First-principles data

We ran a collision-limit estimate on CCSD(T)//PBE0-D3(BJ) on the gas-phase reaction Mg(NCO)2 → Mg(NCO) + NCO (remark: not checked against measurements) and found that its upper limit of log10 k∞ (k∞ in s⁻¹) at 200 °C is -32.3, its upper limit of log10 k∞ (k∞ in s⁻¹) at 300 °C is -23.4 and its upper limit of log10 k∞ (k∞ in s⁻¹) at 400 °C is -17.2.
We ran r²SCAN ΔSCF on r²SCAN+rVV10 geometries on a C atom (bonded to 3 H and C; one of 8 alike) of intact adsorbed Ti(OiPr)4 on clean α-Al2O3(0001) (areal coverage of 0.73 per square nanometer) (remark: its lab check passed, but had no case like this) and found that its BE(C 1s) relative to E_vac of the surface prior to adsorption (single-line experimental calibration) is 289.95 eV.
We ran transition-state theory on CCSD(T)//PBE0-D3(BJ) on the gas-phase reaction InH2(NEtMe) → InH + HNEtMe (remark: not checked against measurements) and found that its log10 of the first-order rate coefficient at the high-pressure limit, in s⁻¹, at 200 °C is -7.3, its log10 of the first-order rate coefficient at the high-pressure limit, in s⁻¹, at 300 °C is -3.7 and its log10 of the first-order rate coefficient at the high-pressure limit, in s⁻¹, at 400 °C is -1.1.
We ran r2SCAN on GaAs (F-43m) at a substitutional C doping level of 8.1×10²⁰ cm⁻³ (Ga-site dopant fraction x = 3.7%) (neutral dopants arranged periodically, fixed undoped r2SCAN cell, without spin-orbit interaction) (remark: not checked against measurements) and found that its calculated mean energy of the in-gap impurity band above the valence band maximum is 0.82 eV, its calculated lower edge of the impurity band (IB) in the bandgap relative to E_V is 0.00 eV, its calculated high-energy edge of the impurity band in the forbidden gap, measured from the top of the valence band is 1.24 eV, its filling factor of the impurity band within the energy gap is 50 %, its degree of localisation on C of the impurity band in the gap is 19 % and its total projected weight of the in-gap impurity states on C's neighbors is 32 %.
When an individual platinum atom adsorbed on Si(111) whose outermost atoms are each terminated by one hydrogen atom is calculated with transition-state theory on HSE06//r²SCAN+rVV10 with r²SCAN+rVV10's prefactor (remark: the same calculation in r2SCAN+rVV10 missed its lab check on barriers; it lies within the top layers, so is no ordinary adatom), the hop frequency per pathway in the easiest direction at 25 °C is 0.077 s⁻¹, the hop frequency per pathway in the easiest direction at 100 °C is 37 s⁻¹, the hop frequency per pathway in the easiest direction at 250 °C is 41000 s⁻¹ and the hop frequency per pathway in the easiest direction at 400 °C is 2e+06 s⁻¹.
We ran rev-vdW-DF2//r²SCAN+rVV10 on the reaction Ni(HCOO)* + Cl* → Ni vacancy + NiCl(HCOO)(g) at a top Ni atom (originally bonded to 5 Cl) on NiCl2(10-14) (1.44 nm² cell) (remark: not checked against measurements) and found that its desorption energy of the volatile etch product is 2.69 eV.
When the initial uptake of HfCl4 after the inhibitor bis(dimethylamino)dimethylsilane (100 Pa; a layer with a one-molecule gap in each cell wherever it stays, which leaves SiOCH with none) on bare Cu(111) versus methylated amorphous SiO2 (a model of SiOCH), with 2.8 Si-CH3 and 1.4 OH per nm² (precursor pressure at the surface 10 Pa) is calculated with transition-state theory on rev-vdW-DF2//r²SCAN+rVV10 (no better than guessing on published processes) (remark: this method missed its lab check on sticking probabilities; first steps on ideal surfaces, not a film's selectivity; one patch of a glass that a learned potential made; the limits are for a further step that takes 1 s or no time; the slab may have a lower form; this approach missed its lab check on selectivity), the lower bound on log10(r_uptake on Cu(111) / r_uptake on SiOCH) at 150 °C is -7.3, the lower bound on log10(r_uptake on Cu(111) / r_uptake on SiOCH) at 250 °C is -8.1, the lower bound on log10(r_uptake on Cu(111) / r_uptake on SiOCH) at 350 °C is -8.7, the orders of magnitude by which uptake on Cu(111) is faster than on SiOCH at 150 °C, upper limit is 1.5, the orders of magnitude by which uptake on Cu(111) is faster than on SiOCH at 250 °C, upper limit is 2.0 and the orders of magnitude by which uptake on Cu(111) is faster than on SiOCH at 350 °C, upper limit is 2.3.
When methoxo(methyl)bis(methylcyclopentadienyl)hafnium adsorbed on a full inhibitor layer of butylphosphonic acid (bound by BuPO3H2 → PC4H10O3* + ½ H2; 5.4 per nm²), less one molecule per cell, on pristine Cu(111) (surface cell area 1.48 nm²) is calculated with rev-vdW-DF2//r²SCAN+rVV10 (remark: not checked against measurements; the reference layer relaxed to a lower form), the E_ads of the molecule (negative = bound) is -0.53 eV.
We ran r2SCAN on the (114)[1-10] symmetric tilt GB of C11b WSi2 with an interstitial H solute (area per solute atom of 0.82 nm²) (remark: not checked against measurements) and found that its energy of the solute at its most stable segregation site minus that at an interstitial site in bulk WSi2 is -1.04 eV.
We ran PBEsol ΔSCF on r²SCAN+rVV10 geometries on a surface Ru atom (bonded to 3 H and 9 Ru, and to C of the adsorbate; level with the adsorbate-free surface's top heavy atom) beside reacted C2H2 (turned into C2H3 (with H from the slab, on Ru)) on Ru(0001), with a full layer of H in fcc hollows (coverage 0.99 per nm²) (remark: other products may be lower) and found that its Fermi-referenced Ru 3d5/2 XPS binding energy calibrated to a single measured peak is 279.89 eV and its ruthenium 3d5/2 core-electron binding energy shift (ΔCEBE) from the same level in the substrate is -0.10 eV.
When Ni in place of one Si atom 1.4 Å below the Si-terminated MnP-type RhSi(011) surface (axes b < a < c) is calculated with rev-vdW-DF2 (remark: this method missed its lab check on pure metals), the substitution energy relative to bulk Si and ferromagnetic bulk Ni is 2.49 eV and the segregation energy relative to the equivalent site 4.2 Å below the surface (negative if this site is favored) is -0.18 eV.
When the uncharged aqueous species [HfCl3(OH)(H2O)2] (octahedral structure, 2S + 1 = 1) is calculated with B3LYP-D4/C-PCM with no outer waters, the largest harmonic vibrational wave number ν̃ is 3902 cm^-1.